compound & space group & case & method & volume [Å³/atom] \\
\hline
WOF3 & Cmcm & biaxial ε∥ = +1.6%, (100) plane & rVV10 & 13.2 \\